- HfO2:Si (Pca2₁, Si on 6.25% of cation sites), clamped to the polar phase's (001) plane at +2% biaxial strain, in its own lowest orientation, one quasi-random Hf30Si2O64 cell: r²SCAN+rVV10 mean atomic charge of Si from Bader analysis 3.30 e, mean atomic charge of Hf from Bader analysis 2.73 e, mean atomic charge of O from Bader analysis -1.38 e
- tetragonal (P42/nmc) ZrO2 with Si on 12.5% of the cation sites, the dopants occupying adjacent cation planes in turn, normal to the b axis of the polar phase, stress-free, Zr28Si4O64 cell: r²SCAN+rVV10 mean atomic charge of Si from Bader analysis 3.31 e, mean atomic charge of Zr from Bader analysis 2.71 e, mean atomic charge of O from Bader analysis -1.39 e
- monoclinic (P21/c) Hf0.5Zr0.5O2 with Si on 6.25% of the cation sites, clamped to the polar phase's (111) plane at +3% biaxial strain, in its own lowest orientation, one quasi-random Hf15Zr15Si2O64 cell: r²SCAN+rVV10 mean atomic charge of Si from Bader analysis 3.28 e, mean atomic charge of Hf from Bader analysis 2.72 e, mean atomic charge of Zr from Bader analysis 2.68 e, mean atomic charge of O from Bader analysis -1.37 e
- P42/nmc ZrO2 with 6.25 cation% Si layered plane by plane into adjacent cation planes normal to the polar phase's c-axis, stress-free, Zr30Si2O64 cell: r²SCAN+rVV10 mean atomic charge of Si from Bader analysis 3.31 e, mean atomic charge of Zr from Bader analysis 2.70 e, mean atomic charge of O from Bader analysis -1.37 e